DFT results

[RPBE on rescaled r2SCAN geometries] Ta2N (tantalum heminitride) [P-3m1], freestanding NW (wire axis ∥ [10-10], D = 0.44 nm), 6 atoms/cell, cell formula Ta4N2, competing NM state (remark: functionals differ widely on its moments): relative energy per 6-atom cell (above its spin state with moments of up to 0.19 μB that sum to 0.84 μB) = 0.013 eV
[HSE06 ΔSCF on r2SCAN geometries] β-Ga2O3 [C2/m], C on O's site next to Hf on Ga's site, charge -1, on the Ga site with 6 O at 1.94 to 2.08 Å and the O site with 4 Ga at 1.87 to 2.08 Å, atom: Hf with 5 O at 2.00 to 2.25 Å and 1 C at 2.10 Å, part of the defect (remark: such values missed their lab check, which had only other elements; the frozen core may make Hf's shifts 10 to 20% too large): core-level Hf 4f binding-energy shift (relative to Hf on Ga's site at charge +1) = -1.95 eV
[r2SCAN] Si (elemental silicon), nearest-neighbor Pt_Si–Al_Si pair, lowest formation energy configuration for each q: relaxation volume (charge 0) = 3.3 Å³, slope of the formation energy with tensile biaxial strain in the (001) plane (charge 0, minimum over orientations) = -63 meV/%, slope of the formation energy with tensile biaxial strain in the (001) plane (charge 0, maximum over orientations) = -6 meV/%, slope of the formation energy with tensile strain under uniaxial stress along [110] (charge 0, minimum over orientations) = -82 meV/%, slope of the formation energy with tensile strain under uniaxial stress along [110] (charge 0, maximum over orientations) = 22 meV/%
[harmonic transition-state theory on rev-vdW-DF2] dissociation of adsorbed IrCl(CO)3 into adsorbed Ir(CO)3 and Cl on Zn-precovered Ir(111) (15.5 Zn atoms per nm²), surface cell area 1.03 nm² (remark: this method missed its lab check on clean surfaces' barriers; it may split as it lands; DFT didn't follow the whole path; may be too fast, as any rise to the separated fragments isn't counted): log10 of the forward rate constant in s⁻¹ (200 °C) = 10.7, log10 of the forward rate constant in s⁻¹ (300 °C) = 11.0, log10 of the forward rate constant in s⁻¹ (400 °C) = 11.3
[HSE06 ΔSCF on r2SCAN+rVV10 geometries] dried amorphous SiO2 substrate with exposed, strained silicon sites and 1.4 × 10¹⁴ free OH groups per cm², C atom (in C2H8NSi; bonded to 3 H and N; one of 2 alike) of reacted SiH3(NMe2) (split into C2H8NSi (on O) and H (on Si)), coverage 0.69 × 10¹⁴ cm⁻² (remark: not checked against measurements; one small patch, and a learned potential made the glass; the surface is metastable, as it has a lower form; other products may be lower): core-level C 1s binding-energy shift (relative to C bonded to 3 H and N in gaseous SiH3(NMe2)) = -0.18 eV
[r2SCAN ΔSCF on r2SCAN+rVV10 geometries] β-Si3N4(10-10) with 4.5 NH2 and 4.5 NH per nm², Cl atom (bonded to Zr; one of 2 alike) of intact adsorbed ZrCl4, coverage 0.76 per nm² (remark: its lab check passed, but had no case like this): core-level Cl 2p3/2 binding energy (from the vacuum level of the adsorbate-free surface, calibrated to one measured line) = 202.24 eV
[r2SCAN on r2SCAN+rVV10 geometries] ZrO2(-111) (monoclinic, clean surface), Cl atom (bonded to Si; Cl-Si 2.21 Å) of intact adsorbed Si2Cl6, coverage 0.75 × 10¹⁴ cm⁻² (remark: at best metastable, as a reacted form is lower): Bader charge of Cl (ground state) = -0.71 e, Bader charge of Cl (with the core hole, counting its charge) = 0.01 e, adsorbate's gain of Bader electrons with the core hole (which overstates the charge transfer) = 0.15
[r2SCAN] IrO2 (iridium(IV) oxide) [P42/mnm], point defect Re_i (remark: not checked against measurements; it pushes an atom of Ir off its site): solution energy (against bulk Re) = 4.12 eV